First-principles data

[transition-state theory on HSE06-D3(BJ)//r²SCAN+rVV10] Si(001)-(2×1):H at an in-plane strain of −1.5%, reaction Si2H6(g) + H* → SiH3* + SiH4(g) (exchange with a surface group; the molecule's Si atom gives one of its own H atoms to the leaving group, and takes the surface's) at a surface Si atom, 2.29 nm² cell (remark: not checked against measurements): log10 r (r in s⁻¹ per free site), from the gas phase at 1 Torr and 400 °C = -8.1, log10 r (r in s⁻¹ per free site), from the gas phase at 1 Torr and 600 °C = -5.6, log10 r (r in s⁻¹ per free site), from the gas phase at 1 Torr and 800 °C = -4.0, log10 r (r in s⁻¹ per free site), from the gas phase at 1 Torr and 1000 °C = -2.9, lg(k/s⁻¹), adsorbed state → TS, at 400 °C = -1.0, lg(k/s⁻¹), adsorbed state → TS, at 600 °C = 2.2
[transition-state theory on HSE06-D3(BJ)//r²SCAN+rVV10 with a ωB97M-V cluster correction] α-cristobalite SiO2(101) at a single-silanol coverage of 4.9 groups/nm², etch step (*O)2SiF2 + CHF3(g) → (*O)SiF3 + *OCHF2 (CHF3 breaking the Si-O back bond; once the site has reacted with 1 HF), 1.63 nm² cell (remark: r2SCAN+rVV10 missed its lab check on barriers): log₁₀ of the barrier-crossing rate (s⁻¹ per free site) from the gas phase at 25 °C and 1 Torr = -37.4, log₁₀ of the barrier-crossing rate (s⁻¹ per free site) from the gas phase at 250 °C and 1 Torr = -20.8, log₁₀ of the barrier-crossing rate (s⁻¹ per free site) from the gas phase at 600 °C and 1 Torr = -11.7, log₁₀[k(25 °C)/s⁻¹] for reaction from the adsorbed complex = -30.3, log₁₀[k(250 °C)/s⁻¹] for reaction from the adsorbed complex = -12.3
[transition-state theory on r²SCAN+rVV10] clean Si(001)-2×1 with a single Ge atom at the nearest non-bonded equivalent surface site, reaction Si2H6(g) → Si2H5* + H* (dissociative adsorption) at the two atoms of one dimer (bare Si and bare Si), 2.36 nm² cell (remark: this method missed its lab check on barriers): log10 r (r in s⁻¹ per free site), from the gas phase at 1 Torr and 400 °C = 4.0, log10 r (r in s⁻¹ per free site), from the gas phase at 1 Torr and 600 °C = 3.3, log10 r (r in s⁻¹ per free site), from the gas phase at 1 Torr and 800 °C = 3.0, log10 r (r in s⁻¹ per free site), from the gas phase at 1 Torr and 1000 °C = 2.8, lg(k/s⁻¹), adsorbed state → TS, at 400 °C = 10.2, lg(k/s⁻¹), adsorbed state → TS, at 600 °C = 10.5